Simulation summary

Crystal & Symmetry & Case & Method & Result \\
\hline
CsBeF₃ & P2₁2₁2₁ & - & DFT-PBEsol & lowest optical phonon at the zone centre (negative if imaginary) 15.01 cm⁻¹ \\
Mg₄FePt₅Pd₄ & Cc & two solute atoms far from each other & DFT (LDA) & density of states within about 0.4 eV of the Fermi level 0.622 states/eV per atom; spin polarisation near the Fermi level -25.28 %; net spin moment of the cell 7.011 μB; largest spin moment on one atom 2.947 μB \\
BaYCuSe3 & P21/m & - & DFT-r2SCAN & shear modulus (Hill average) 27.73 GPa; Young's modulus (Hill average) 69.84 GPa; Poisson's ratio (Hill average) 0.259; longitudinal speed of sound in a polycrystal 3.995 km/s; transverse speed of sound in a polycrystal 2.278 km/s; elastic Debye temperature 250.4 K \\
ScPdGa & P-6m2 & - & HISS & density of states within about 0.4 eV of the Fermi level 0.404 states/eV per atom \\